* TiNbN2 (space group P4/mmm), +1.5% shear strain between [110] and [001]: PBEsol mean nearest-neighbor separation 2.146 Å, d_min(Ti–first shell) 2.146 Å, longest center-to-vertex distance in the Ti coordination polyhedron 2.154 Å
* tetragonal SnSi2 (space group I-4m2, tetragonal), biaxially strained by -0.8% in the (110) plane: GFN1-xTB (tight binding) total energy per atom referenced to zero strain 0.992 meV per atom, mean in-plane stress σ∥ (positive = tensile) -0.788 GPa
* tetragonal WMoO6 (space group P4/n, tetragonal): PBE (remark: doubtful) length of lattice vector c 8.238 Å
* trigonal TaSiC2 (space group P3m1, trigonal), biaxially strained by +2.25% in the (0001) plane: MACE-MPA-0 (machine-learned potential) volume 12.6 A^3/atom
* SrMoN2 (space group P4/nmm), at 20 GPa: PBEsol total magnetic moment per atom 0.16 μB per atom
* orthorhombic WMoNi2 (space group Pmm2, orthorhombic), biaxially strained by +0.8% in the (100) plane: PBEsol volume 12.9 A^3/atom
* trigonal tellurium, +2% equibiaxial strain in (0001), other strain components zero: CHGNet 0.3.0 (machine-learned potential) (remark: doubtful: it relaxed to a cell whose proportions differ from the given one's by over 8%) frequency of the lowest Γ-point optical mode (negative values denote imaginary frequencies) 11.82 1/cm
* Ge3Si (space group P3m1): PBE0 calculated band gap Eg 1.24 eV
* tetragonal GaAlP2 (space group P-4m2, tetragonal): PBEsol static dielectric constant 11.6
* monoclinic bismuth monoselenide (space group P2_1/c, monoclinic): r2SCAN+D4 (remark: doubtful: it relaxed to a cell whose proportions differ from the given one's by over 8%) density of states within about 0.2 eV of the Fermi energy 0.094 states/eV per atom, energy difference ΔE with respect to the P-3m1 phase 132.9 meV per atom
* Ni6BSi2 (space group P-62m), +0.5% biaxial strain in the (0001) plane: PBE lattice parameter along the a axis 6.165 Å, length of lattice vector c 2.831 Å, density 7.468 g/cc, mean nearest-neighbor separation 2.238 Å, d_min(Ni–first shell) 2.069 Å, longest center-to-vertex distance in the Ni coordination polyhedron 2.831 Å [lab value: unstrained Ni6BSi2 (Fe2P type (C22), P-62m): a = 6.105, c = 2.875 Å]
* rhombohedral Sc4In3N7 (space group R3m, rhombohedral): vdW-DF E_form -1.16 eV atom⁻¹